First-principles data

Q: What does r²SCAN give for LiPdVO₄ in #74?
A: The ΔHf is -1.89 eV atom⁻¹.

Task: estimate the r2SCANh result for Sr2MgH6 in P-3m1.
Answer: ΔHf -0.55 eV atom⁻¹

Q: What does r2SCAN+rVV10 give for TlMn₃AlO₈ in #166?
A: The ΔHf is -2.14 eV atom⁻¹.

Task: estimate the r2SCAN+D4 result for SBr₂ in #82.
Answer: ΔHf 0.07 eV atom⁻¹